Simulation summary

We ran ωB97X-D3(BJ) on the gas-phase insertion reaction of SiH2 with GeH4 giving GeH3SiH3 and found that its bond length r(Ge–H) (reactant 1, reacting bond) is 1.53 angstrom, its Mayer bond order of the reacting Ge-H bond in the first reactant is 0.96 and its net charge on the Ge atom in reactant 1 by Hirshfeld partitioning is 0.24 e. When the dissociation of adsorbed HCOOH into adsorbed HCOO and H on Ru(0001) at an EtCp precoverage of 1.3 nm⁻² (1.59 nm² cell) is calculated with RPBE//rev-vdW-DF2 (remark: the clean surface's cell may differ in width), the difference in gas-referenced transition-state energy between the covered and clean surfaces (covered − clean) is 0.17 eV.